Compound & Symmetry & Method & Result \\
\hline
AlGa4Fe & I4/mcm & r²SCAN & average Fe Bader charge -1.07 e; average Ga Bader charge -0.11 e; average Al Bader charge 1.53 e \\
Pb & Fm-3m & r²SCAN & average Pb Bader charge 0.00 e \\